{"compound": "Zr-Pd-Ga compound ZrPdGa2", "space_group": "Pnma", "method": "r²SCAN", "CIELAB lightness": 80, "CIELAB red-green coordinate a*": 0.00, "CIELAB b*": 4, "metric chroma C*_ab": 4}
{"compound": "Ca-Pb compound Ca5Pb3", "space_group": "P63mc", "method": "r²SCAN", "lead 6s occupation number per atom": 1.8, "centroid of the occupied Pb 6s PDOS (E_VBM = 0) [eV]": -8.28, "lead 6p occupation number per atom": 4.1, "centroid of the occupied Pb 6p PDOS (E_VBM = 0) [eV]": -1.38}
{"compound": "calcium gallium telluride (CaGa2Te4)", "space_group": "I422", "method": "r2SCAN+rVV10", "effective mass of electrons [mₑ]": 0.21}
{"compound": "cobalt manganese tungsten oxide (CoMnWO6)", "space_group": "P-31c", "method": "r2SCAN+U", "Co magnetic moment [μB]": 2.65, "Mn magnetic moment [μB]": -2.56}
{"compound": "Ir-Pt compound Ir2Pt", "space_group": "Immm", "method": "r²SCAN", "ratio of absorption cross-section to particle volume for a small sphere suspended in water at wavelengths of 400 to 700 nm [μm²/μm³]": 7.5, "ratio of absorption cross-section to particle volume for a small sphere suspended in water at wavelengths of 700 to 1350 nm [μm²/μm³]": 1.8}
{"compound": "barium magnesium fluoride (BaMg2F8)", "space_group": "C2/m", "method": "r²SCAN", "effective hole mass along a direction tilted 8° from the normal to the b–c plane [mₑ]": 2.0, "hole effective mass at 8 degrees from the crystallographic c direction [mₑ]": 8.9}
{"compound": "Sc4ZrAl", "space_group": "Cmmm", "method": "r²SCAN", "absolute value of the nuclear quadrupole coupling constant of aluminum [MHz]": 2.34, "highest-frequency Al NQR line [MHz]": 0.639}
{"compound": "bismuth palladium telluride (BiPdTe)", "space_group": "Pmn21", "method": "r2SCAN+rVV10", "DOS(E_F) (with SOC) [per eV per atom]": 0.53}
{"compound": "Ag3InSn2", "space_group": "Cmcm", "method": "r²SCAN", "Ag 4d partial density of states at the Fermi level per eV per Ag atom": 0.044, "In 5s partial density of states at the Fermi level per eV per In atom": 0.10, "In 5p partial density of states at the Fermi level per eV per In atom": 0.30, "Sn 5s partial density of states at the Fermi level per eV per Sn atom": 0.070, "Sn 5p partial density of states at the Fermi level per eV per Sn atom": 0.36}
{"compound": "francium niobium chloride (FrNbCl6)", "space_group": "C2/c", "method": "r2SCAN+rVV10 shifted to the HSE06 gap", "n (λ = 589 nm, E nearly ⊥ ab)": 2.11, "refractive index n_b at 589 nm": 2.13, "index of refraction at 9° to the a-axis for a wavelength of 589 nm": 2.14}
{"compound": "K3CuP2S7", "space_group": "P21/c", "method": "r2SCAN+rVV10", "m_e* along b [mₑ]": 1.4, "m_e* (11° from [001]) [mₑ]": 1.4, "electron effective mass at 11° from the normal to the bc plane [mₑ]": 5.4}
{"compound": "Ti-Au-Sn compound TiAuSn", "space_group": "P63mc", "system": "119Sn Mössbauer spectrum", "method": "r²SCAN", "chemical isomer shift of tin relative to SnO2 or CaSnO3 [mm/s]": 1.55, "Sn quadrupole splitting [mm/s]": -0.74, "EFG V_zz (Sn) [×10²¹ V/m²]": 8.92, "tin electric field gradient (EFG) asymmetry parameter": 0.01}
{"compound": "cesium rhodium iridium antimonide (CsRhIrSb2)", "space_group": "I-4m2", "method": "r2SCAN+rVV10", "average net Bader charge per Cs atom [e]": 0.71, "average net Bader charge per Rh atom [e]": -0.39, "average net Bader charge per Ir atom [e]": -0.73, "average net Bader charge per Sb atom [e]": 0.21}
{"compound": "Ca-In-Bi compound CaInBi", "space_group": "Cmcm", "method": "r2SCAN+rVV10", "indium 5s occupation number per atom": 1.2, "indium 5s band centre (filled states only, Fermi level at zero) [eV]": -6.34, "indium 5p occupation number per atom": 2.1, "bismuth 6s occupation number per atom": 1.7, "bismuth 6s band centre (filled states only, Fermi level at zero) [eV]": -11.28, "bismuth 6p occupation number per atom": 4.3}
{"compound": "Fe-Ni-Pd compound FeNiPd4", "space_group": "C2/m", "method": "r²SCAN", "plasma frequency ω_p [eV]": 5.93, "root-mean-square Fermi velocity [×10⁵ m/s]": 4.97, "interconnect figure of merit ρλ [×10⁻¹⁶ Ω m²]": 9.13, "smallest intraband plasma frequency [eV]": 5.27, "max. plasma freq. [eV]": 6.65, "product of resistivity and electron mean free path along the most favourable axis [×10⁻¹⁶ Ω m²]": 6.68}
{"compound": "CuBF4", "space_group": "P21/c", "method": "r²SCAN", "slope of E_g versus pressure [meV/GPa]": -50.0, "calculated dE_g/d ln V [eV]": 0.81, "calculated a_V (lowest direct gap) [eV]": 0.76, "modulus of hydrostatic compression [GPa]": 16.2}
{"compound": "Y-Ir-Ga compound YIr2Ga5", "space_group": "Immm", "method": "r²SCAN", "average Bader volume of Y [Å3]": 16.3, "average Bader volume of Ir [Å3]": 23.6, "average Bader volume of Ga [Å3]": 15.4}
{"compound": "Ti-Pd-Zn compound TiPdZn", "space_group": "P63/mmc", "method": "r²SCAN", "absolute value of the nuclear quadrupole coupling constant of palladium [MHz]": 118, "highest-frequency Pd NQR line [MHz]": 35.5, "EFG V_zz (Zn) [×10²¹ V/m²]": 4.07, "zinc electric field gradient (EFG) asymmetry parameter": 0.02, "absolute value of the nuclear quadrupole coupling constant of zinc [MHz]": 12.0, "highest-frequency Zn NQR line [MHz]": 3.60}
{"compound": "silver bismuth selenide", "space_group": "P-3m1", "method": "r2SCAN+rVV10", "ΔE(VB1–VB2) [eV]": 0.96}
{"compound": "magnesium mercury telluride (Mg2HgTe3)", "space_group": "Cc", "method": "HSE06", "calculated smallest valence-to-conduction band separation at the same k-point [eV]": 2.07, "bandgap calculated with spin–orbit coupling (SOC) [eV]": 1.79, "calculated spin-orbit-corrected direct band-gap energy [eV]": 1.79}
{"compound": "Zr-Cu-Ag compound ZrCuAg2", "space_group": "Pmm2", "method": "r²SCAN", "shear elastic modulus [GPa]": 33.5, "tensile modulus [GPa]": 91.4, "Poisson's ratio": 0.36, "density ρ [g/cc]": 8.94, "modulus of hydrostatic compression [GPa]": 112, "universal anisotropic index": 2.9}
{"compound": "rubidium rhodium fluoride (RbRhF6)", "space_group": "R-3", "method": "r²SCAN", "minimum rhodium–fluorine bond distance d_min [Å]": 1.87, "minimum rubidium–fluorine bond distance d_min [Å]": 2.94}
{"compound": "Sc-Hf-In compound Sc4HfIn5", "space_group": "P4/mmm", "method": "r²SCAN", "indium 5p occupation number per atom": 2.4, "indium 5p band centre (filled states only, Fermi level at zero) [eV]": -2.68}
{"compound": "lanthanum cobalt arsenide (LaCo2As2)", "space_group": "P4/nmm", "method": "r²SCAN", "reflectivity at 450 nm [%]": 39, "reflectivity at 550 nm [%]": 42, "reflectivity at 633 nm [%]": 45, "reflectivity at 650 nm [%]": 45}